Simulation summary

Task: estimate the PBE0-D3(BJ)//ωB97X-D3(BJ) result for gaseous Mn(SiH3)(CO)4 (name: tetracarbonyl(silyl)manganese) (remark: not checked against measurements; the double hybrid and the other functionals disagree).
Answer: vertical electron affinity 2.29 eV

Q: What does r²SCAN-D4//ωB97X-D3(BJ) give for gaseous Cr(CO)4(SMe2) (name: tetracarbonyl(dimethyl sulfide)chromium) (remark: not checked against measurements)?
A: The vertical electron affinity is 1.31 eV, the adiabatic electron affinity is 1.60 eV and the anion vertical detachment energy is 1.85 eV.